Calculated properties

At the r2SCAN+rVV10 level, MgAu₂F₈ in P2₁/c shows a shear modulus of 19 GPa and a Young's modulus of 48 GPa.
According to r2SCAN+rVV10, CrIn₃Al₈Sb₁₂ in P1 has a density of 4.72 g/cm³, an energy above competing phases of 65 meV/atom, a cohesive energy of 3.29 eV/atom and a states at Fermi level of 0.10 per eV per atom.